Calculations on BiHg4Sr4K8Sb3As4 [Pm, monoclinic] with r2SCAN+rVV10 yield a cohesive energy of 2.45 eV/atom.
With r2SCAN+rVV10, we obtain for SnAs2S2 [R-3m, rhombohedral] a cohesive energy of 3.45 eV/atom and a states at Fermi level of 0.087 per eV per atom.
Calculations on YTlO3 [Ibca, orthorhombic] with r²SCAN yield a cohesive energy of 5.22 eV/atom.
Calculations on YSi3O [P-3m1, trigonal] with r²SCAN yield a cohesive energy of 5.57 eV/atom.